Calculated properties

MgSc2MnO6 (R-3), copper on the magnesium site, 1 out of 4 / r2SCAN (remark: doubtful) / net spin moment of the cell: 11 μB / largest spin moment on one atom: 2.663 μB
monoclinic lanthanum tantalate, carbon on the oxygen site (site 3 of 4), dopant: C, 6.25% / PBEsol / net spin moment of the cell: 2 μB / largest spin moment on one atom: 0.979 μB
rhombohedral graphite (carbon) (R-3m), substitutional lithium, 1 out of 64 / PBEsol+SOC (remark: doubtful: the moment doesn't fit the electron count, so bands are partly filled on this k-mesh) / net spin moment of the cell: 2.397 μB / largest spin moment on one atom: 0.347 μB / largest orbital moment on one atom, in size: 0.000 μB
ilmenite zinc metastannate, cadmium on the tin site, dopant: Cd, 25% / r²SCAN+D3(BJ)-ATM / net spin moment of the cell: 2 μB / largest spin moment on one atom: 0.313 μB
Cd3STe2 (P3m1), Ag substituting for Cd (next to 1 S and 3 Te), 8.33% Ag / r2SCAN (remark: doubtful: the moment doesn't fit the electron count, so bands are partly filled on this k-mesh) / net spin moment of the cell: 0.556 μB / largest spin moment on one atom: 0.088 μB
Ge2Bi2S2Te3 (R3m), neutral missing tellurium atom (next to 6 Bi), supercell of 36 atoms / r²SCAN+rVV10 / net spin moment of the cell: 0.068 μB / largest spin moment on one atom: 0.023 μB
K2WO3S (P-1), niobium on the tungsten site, 1 out of 4 / r2SCAN / net spin moment of the cell: 1 μB / largest spin moment on one atom: 0.457 μB
GaB2P3 (Cm), neutral missing phosphorus atom (site 1 of 6), supercell of 24 atoms / PBEsol0 / net spin moment of the cell: 1 μB / largest spin moment on one atom: 0.300 μB
CrAlF6 (P-31c), neutral missing chromium atom, supercell of 48 atoms / optB88-vdW / net spin moment of the cell: 12 μB / largest spin moment on one atom: 2.481 μB
Na2IrF6 (P-31m), neutral Ir interstitial, 27-atom cell / TM / net spin moment of the cell: 0.001 μB / largest spin moment on one atom: 0.000 μB
SrCoGe2 (R-3m), neutral missing strontium atom, supercell of 32 atoms / r2SCAN (remark: doubtful) / net spin moment of the cell: 8.415 μB
WCl3Br (C2/m), Te substituting for Br, 1 in 6 / r²SCAN+D3(BJ) (remark: doubtful) / net spin moment of the cell: 1 μB
MgCr5Se8 (I-4m2), Mo substituting for Cr (4-fold site), 1 in 10 / WC / net spin moment of the cell: 31.93 μB / largest spin moment on one atom: 3.371 μB
chalcopyrite cadmium tin arsenide (I-42d), silver on the cadmium site, 1 out of 8 / HSE06 (remark: doubtful) / net spin moment of the cell: 0.250 μB / largest spin moment on one atom: 0.028 μB
CaCuAs (P31m), cobalt on the copper site, 1 out of 9 / PBEsol / net spin moment of the cell: 1.926 μB / largest spin moment on one atom: 1.460 μB
Mg2GaAl3O8 (R3m), phosphorus on the oxygen site (next to 3 Al and 1 Mg), 1 out of 32 / r2SCAN / net spin moment of the cell: 1 μB / largest spin moment on one atom: 0.432 μB
niobium monoxide (Pm-3m), erbium on the niobium site, 1 out of 12 / PBEsol / net spin moment of the cell: 2.423 μB / largest spin moment on one atom: 2.567 μB
BaGd2O4 (Fd-3m), neutral native barium interstitial, supercell of 28 atoms / TASK (remark: doubtful) / net spin moment of the cell: 57.78 μB / largest spin moment on one atom: 6.814 μB
HgRhF6 (R-3), neutral missing mercury atom, supercell of 32 atoms / r²SCAN+rVV10 / net spin moment of the cell: 6 μB / largest spin moment on one atom: 0.908 μB
titanium dioxide(B) (C2/m), phosphorus on the oxygen site (site 2 of 4), 1 out of 24 / r2SCAN (remark: doubtful: the cell isn't fully relaxed) / net spin moment of the cell: 1 μB / largest spin moment on one atom: 0.377 μB
NiAs-type scandium monotelluride, vanadium on the scandium site, 1 out of 24 / HSE06 / net spin moment of the cell: 2.218 μB / largest spin moment on one atom: 2.707 μB
RbPbSbCl6 (P312), neutral lead on the chlorine site, supercell of 27 atoms / PBEsol / net spin moment of the cell: 0.999 μB / largest spin moment on one atom: 0.268 μB
3R-gallium selenide, vanadium on the gallium site (site 2 of 2), dopant: V, 7.14% / LDA+U / net spin moment of the cell: 2.074 μB / largest spin moment on one atom: 2.368 μB
Rb2HgO2 (I4/mmm), fluorine on the oxygen site, 1 out of 18 / PBEsol / net spin moment of the cell: 1 μB / largest spin moment on one atom: 0.423 μB